DFT results

| formula | space group | system | theory | remark | result |
|---|---|---|---|---|---|
| Bi3Se2S | P-3m1 | (11-20) surface, 9.0 Å film | PBEsol | doubtful | D(E) averaged from about 0.2 eV below to about 0.2 eV above EF 0.421 states/eV per atom |
| CoFe | - | (010) film, about 12 Å thick ({110} on the underlying cubic axes), with Mn for the outermost Fe | PBEsol | - | D(E) averaged from about 0.2 eV below to about 0.2 eV above EF 0.986 states/eV per atom; spin polarization near the Fermi level -44.29 %; maximum local spin moment 3.205 μB |
| rhombohedral InSbTe3 | R3m | freestanding sheet, 2-layer | optB88-vdW | doubtful | D(E) averaged from about 0.2 eV below to about 0.2 eV above EF 0.129 states/eV per atom |
| monoclinic Ti3CN2(100) surface | C2/m | 13.5 Å thick layer | r2SCAN | - | D(E) averaged from about 0.2 eV below to about 0.2 eV above EF 0.343 states/eV per atom |